At the DFT (r2SCAN) level, Cs₂AmAs₂O₈ (I4₁/amd) shows an average QTAIM atomic volume of Cs of 34.6 Å³, an average QTAIM atomic volume of Am of 15.6 Å³, an average QTAIM atomic volume of As of 8.1 Å³ and an average QTAIM atomic volume of O of 16.3 Å³.
At the DFT (r2SCAN) level, InCu₂Pd₅ (I4/mmm) shows an average QTAIM atomic volume of Pd of 16.0 Å³, an average QTAIM atomic volume of Cu of 11.7 Å³ and an average QTAIM atomic volume of In of 14.2 Å³.
According to DFT (r2SCAN), Ba2LaAg5S6 (C2/m) has an average QTAIM atomic volume of Ag of 20.3 Å³, an average QTAIM atomic volume of Ba of 26.4 Å³, an average QTAIM atomic volume of La of 20.8 Å³ and an average QTAIM atomic volume of S of 26.8 Å³.
According to r2SCAN+rVV10, BiK₂Rb₄Sb (P-6m2) has an average QTAIM atomic volume of Rb of 36.1 Å³, an average QTAIM atomic volume of K of 28.2 Å³, an average QTAIM atomic volume of Bi of 84.0 Å³ and an average QTAIM atomic volume of Sb of 81.3 Å³.